Simulation summary

At the r²SCAN-L level, Ta₁₁NbCr₄ (Pm3̄m) (remark: doubtful: it includes the strain energy of another functional's geometry) shows an enthalpy of mixing ΔH_mix from the Fm3̄m end members Nb₃Cr and Ta₃Cr of -6.421 meV atom⁻¹.